Computed values

compound; system; method; remark; result
substitutional P atom in the top layer of Cu(110); -; BEEF-vdW on rescaled rev-vdW-DF2 geometries; the same calculation in rev-vdW-DF2 missed its lab check on pure metals; "substitution energy E_sub with PH₃ gas minus 3/2 H₂ as the P reservoir and solid Cu as the Cu reservoir -0.90 eV; segregation energy E_seg with respect to the same type of site at a depth of 3.7 Å (negative if this site is favoured) -0.99 eV"
one In atom filling a monovacancy 1.2 Å beneath the Rh(110) surface; -; RPBE on rescaled rev-vdW-DF2 geometries; the same calculation in rev-vdW-DF2 missed its lab check on pure metals; "substitution energy E_sub with InH₃ gas minus 3/2 H₂ as the In reservoir and solid Rh as the Rh reservoir -2.41 eV; segregation energy E_seg with respect to the same type of site at a depth of 5.2 Å (negative if this site is favoured) -0.52 eV"
Cu in place of one Si atom 3.3 Å below the Ni/Si-terminated NiSi(010) surface; axes b < a < c; RPBE on rescaled rev-vdW-DF2 geometries; the same calculation in rev-vdW-DF2 missed its lab check on pure metals; "substitution energy of Cu for Si relative to bulk Cu and bulk Si 1.08 eV; segregation energy E_seg with respect to the same type of site at a depth of 5.0 Å (negative if this site is favoured) -0.10 eV"
substitutional As atom in the topmost atomic layer of the stepped Ru(101̄5) surface; -; BEEF-vdW on rescaled rev-vdW-DF2 geometries; the same calculation in rev-vdW-DF2 missed its lab check on pure metals; "substitution energy E_sub with AsH₃ gas minus 3/2 H₂ as the As reservoir and solid Ru as the Ru reservoir -2.97 eV; segregation energy E_seg with respect to the same type of site at a depth of 3.9 Å (negative if this site is favoured) -3.02 eV"